DFT results

| Compound | Symmetry | Case | Method | Result |
|---|---|---|---|---|
| ThSiN₃ | P2₁/c | - | DFT (r2SCAN) | theoretical density 8.21 g/cm^3; energy relative to the most stable decomposition products 162 meV/atom; atomization energy per atom 6.29 eV atom⁻¹ |
| LiBaCuS2 | P4/nmm | - | r²SCAN+rVV10 | theoretical density 4.66 g/cm^3; energy relative to the most stable decomposition products 13 meV/atom; atomization energy per atom 4.33 eV atom⁻¹ |
| La₂UBi₃ | C2/m | - | DFT (PBE) | theoretical density 8.94 g/cm^3; energy relative to the most stable decomposition products 67 meV/atom; atomization energy per atom 4.38 eV atom⁻¹; DOS at the Fermi level 0.64 per eV per atom |
| Lu₅Tl₃ | P6₃/mcm | - | DFT (r2SCAN) | theoretical density 11.51 g/cm^3; energy relative to the most stable decomposition products -6 meV/atom; atomization energy per atom 3.85 eV atom⁻¹; DOS at the Fermi level 0.98 per eV per atom |
| Rb₂PtBr₂Cl₄ | I4/mmm | - | DFT (PBE) | theoretical density 3.91 g/cm^3; energy relative to the most stable decomposition products 3 meV/atom; atomization energy per atom 2.93 eV atom⁻¹ |
| FePbAs | Pmma | - | DFT (r2SCAN) | theoretical density 8.57 g/cm^3; atomization energy per atom 3.40 eV atom⁻¹; DOS at the Fermi level 0.402 per eV per atom |
| TlCrSe₂ | P6₃/mmc | - | BEEF-vdW | theoretical density 6.97 g/cm^3; DOS at the Fermi level 0.15 per eV per atom |
| Zr₂Re₃Fe | P6₃/mmc | - | DFT (r2SCAN) | theoretical density 13.12 g/cm^3; atomization energy per atom 6.82 eV atom⁻¹; DOS at the Fermi level 0.559 per eV per atom |
| NH4Cu2F5 | Cc | - | DFT (r2SCAN) | theoretical density 3.40 g/cm^3; energy relative to the most stable decomposition products 11 meV/atom; atomization energy per atom 3.58 eV atom⁻¹ |
| Fe₂TaIn | Fm3̄m | no spin | DFT (r2SCAN) | theoretical density 12.07 g/cm^3; atomization energy per atom 4.76 eV atom⁻¹ |
| Ni₄Sn₇As₆ | R3̄ | - | DFT (r2SCAN) | theoretical density 7.41 g/cm^3; energy relative to the most stable decomposition products 71 meV/atom; atomization energy per atom 3.56 eV atom⁻¹; DOS at the Fermi level 0.30 per eV per atom |
| MnNi₄Al | Cmcm | - | DFT (PBE) | theoretical density 7.59 g/cm^3; energy relative to the most stable decomposition products 31 meV/atom; atomization energy per atom 4.70 eV atom⁻¹; DOS at the Fermi level 0.64 per eV per atom |